Task: estimate the r2SCAN result for MgZrNiIr [F-43m].
Answer: mean Bader basin volume (Mg) 5.2 Å³, mean Bader basin volume (Zr) 13.0 Å³, mean Bader basin volume (Ni) 17.3 Å³ and mean Bader basin volume (Ir) 27.6 Å³

Task: estimate the r2SCAN+rVV10 result for C₁₈H₁₀CrN₂O₆ [P1̄, No. 2].
Answer: mean Bader basin volume (N) 10.8 Å³, mean Bader basin volume (H) 6.3 Å³, mean Bader basin volume (Cr) 7.9 Å³, mean Bader basin volume (C) 10.3 Å³ and mean Bader basin volume (O) 18.8 Å³

Task: estimate the r2SCAN result for ScFeIn₅ [P4/mmm, No. 123].
Answer: mean Bader basin volume (Sc) 13.2 Å³, mean Bader basin volume (Fe) 15.2 Å³ and mean Bader basin volume (In) 24.8 Å³

Q: What does r2SCAN give for Pa₂U₂Se₇ [Imm2, No. 44]?
A: The mean Bader basin volume (Pa) is 20.7 Å³, the mean Bader basin volume (U) is 21.8 Å³ and the mean Bader basin volume (Se) is 27.6 Å³.

Task: estimate the r2SCAN+rVV10 result for Ge₂SiS₄ [P2₁/c, No. 14].
Answer: mean Bader basin volume (Ge) 20.8 Å³, mean Bader basin volume (Si) 5.6 Å³ and mean Bader basin volume (S) 28.9 Å³

Q: What does r2SCAN+rVV10 give for K₂TlInBr₆ [R3, No. 146]?
A: The mean Bader basin volume (K) is 22.8 Å³, the mean Bader basin volume (Tl) is 31.5 Å³, the mean Bader basin volume (In) is 15.3 Å³ and the mean Bader basin volume (Br) is 41.9 Å³.

Q: What does r2SCAN give for Mg₂Ag₃ [I4/mmm, No. 139]?
A: The mean Bader basin volume (Mg) is 6.2 Å³ and the mean Bader basin volume (Ag) is 25.5 Å³.

Q: What does r2SCAN give for La₂Te₄O₁₁ [C2/c, No. 15]?
A: The mean Bader basin volume (La) is 17.7 Å³, the mean Bader basin volume (Te) is 18.6 Å³ and the mean Bader basin volume (O) is 14.8 Å³.

Q: What does r2SCAN give for Hf5TaFe6 [Cmmm]?
A: The mean Bader basin volume (Hf) is 13.8 Å³, the mean Bader basin volume (Ta) is 15.6 Å³ and the mean Bader basin volume (Fe) is 16.4 Å³.

Q: What does r2SCAN+U give for Sr2Mn(CO3)F5 [P21/c]?
A: The mean Bader basin volume (Sr) is 16.7 Å³, the mean Bader basin volume (Mn) is 7.6 Å³, the mean Bader basin volume (C) is 3.2 Å³, the mean Bader basin volume (O) is 15.0 Å³ and the mean Bader basin volume (F) is 14.4 Å³.

Q: What does r2SCAN give for ZrSi [Pnma, No. 62]?
A: The mean Bader basin volume (Zr) is 15.1 Å³ and the mean Bader basin volume (Si) is 20.2 Å³.

Q: What does r2SCAN+rVV10 give for C₁₉H₁₈ClNO [P1̄, No. 2]?
A: The mean Bader basin volume (C) is 10.5 Å³, the mean Bader basin volume (H) is 5.7 Å³, the mean Bader basin volume (O) is 16.0 Å³, the mean Bader basin volume (N) is 13.2 Å³ and the mean Bader basin volume (Cl) is 32.7 Å³.

Task: estimate the r2SCAN result for BaBe2Si2O7 [Pmn21].
Answer: mean Bader basin volume (Ba) 23.7 Å³, mean Bader basin volume (Be) 1.4 Å³, mean Bader basin volume (Si) 2.7 Å³ and mean Bader basin volume (O) 14.6 Å³

Task: estimate the r2SCAN result for ThAu₂Al₂ [P4/nmm, No. 129].
Answer: mean Bader basin volume (Th) 23.4 Å³, mean Bader basin volume (Au) 30.4 Å³ and mean Bader basin volume (Al) 8.2 Å³

Q: What does r2SCAN+rVV10 give for Dy₄N₂Te₃ [P2₁/c, No. 14]?
A: The mean Bader basin volume (Dy) is 17.0 Å³, the mean Bader basin volume (N) is 17.2 Å³ and the mean Bader basin volume (Te) is 42.5 Å³.

Q: What does r2SCAN give for Au7Zn2Ga2 [Imm2]?
A: The mean Bader basin volume (Au) is 19.7 Å³, the mean Bader basin volume (Zn) is 11.3 Å³ and the mean Bader basin volume (Ga) is 12.2 Å³.

Q: What does r2SCAN+rVV10 give for C₁₅H₁₀BrNO₂ [Cc, No. 9]?
A: The mean Bader basin volume (C) is 10.6 Å³, the mean Bader basin volume (H) is 6.5 Å³, the mean Bader basin volume (O) is 15.5 Å³, the mean Bader basin volume (N) is 10.6 Å³ and the mean Bader basin volume (Br) is 30.3 Å³.

Task: estimate the r2SCAN+rVV10 result for SnBiAsS [Pmm2, No. 25].
Answer: mean Bader basin volume (Sn) 23.9 Å³, mean Bader basin volume (Bi) 26.3 Å³, mean Bader basin volume (As) 27.3 Å³ and mean Bader basin volume (S) 26.9 Å³

Task: estimate the r2SCAN result for CeRhSn₂ [Cmcm, No. 63].
Answer: mean Bader basin volume (Ce) 22.5 Å³, mean Bader basin volume (Rh) 22.7 Å³ and mean Bader basin volume (Sn) 25.1 Å³

Task: estimate the r2SCAN result for VPt₈Ga₂ [C2/m, No. 12].
Answer: mean Bader basin volume (V) 9.2 Å³, mean Bader basin volume (Pt) 16.9 Å³ and mean Bader basin volume (Ga) 10.2 Å³

Task: estimate the r2SCAN result for CaRh₂TeO₆ [R3, No. 146].
Answer: mean Bader basin volume (Ca) 11.7 Å³, mean Bader basin volume (Rh) 12.3 Å³, mean Bader basin volume (Te) 14.7 Å³ and mean Bader basin volume (O) 11.3 Å³

Task: estimate the r2SCAN result for LaMg₂InSn [Cmcm, No. 63].
Answer: mean Bader basin volume (La) 26.3 Å³, mean Bader basin volume (Mg) 11.5 Å³, mean Bader basin volume (In) 38.6 Å³ and mean Bader basin volume (Sn) 43.8 Å³

Task: estimate the r2SCAN+rVV10 result for KSb₂ [C2/m, No. 12].
Answer: mean Bader basin volume (K) 23.4 Å³ and mean Bader basin volume (Sb) 40.9 Å³

Q: What does r2SCAN+rVV10 give for Cs2Yb2AsP [P4mm]?
A: The mean Bader basin volume (Cs) is 40.6 Å³, the mean Bader basin volume (Yb) is 19.4 Å³, the mean Bader basin volume (As) is 44.1 Å³ and the mean Bader basin volume (P) is 41.9 Å³.